Task: estimate the SevenNet-0 (machine-learned potential) result for Bi2InAu2Ag [P-4m2] (on the lattice of AgAu2InSb2) (remark: doubtful: it relaxed to a cell whose proportions differ from the given one's by over 8%).
Answer: elastic tensor component C11 94.08 GPa, elastic tensor component C12 69.48 GPa, elastic tensor component C13 75.36 GPa, elastic tensor component C33 97.20 GPa and elastic tensor component C44 -20.95 GPa